B3LYP-D4/C-PCM run on intermediate in the aqueous cleavage of the Si-O bond of Si(CH2NH2)(OH)2-OSiH3 (a cluster model of a low-k film or a silane's monolayer) by F⁻, 3 further explicit waters, etchant at 1 mol/L, associative path; at this point: adduct finished: Si-O distance (bond to the leaving group) = 1.767 Å, Si-F distance (new bond) = 1.787 Å, angle between the new bond and the bond to the leaving group = 177 degrees
B3LYP-D4/C-PCM run on first transition state in the aqueous cleavage of the Si-O bond of Si(OH)2-O in the ring Si(OH)2O(SiH2O) (a cluster model of strained SiO2) by OH⁻, 3 further explicit waters, etchant at 1 mol/L, associative path; at this point: Si-O forms finished: Si-O distance (bond to the leaving group) = 1.784 Å, magnitude of the imaginary frequency = 106 cm-1, Si-O distance (forming bond) = 2.267 Å, angle between the forming bond and the bond to the leaving group = 164 degrees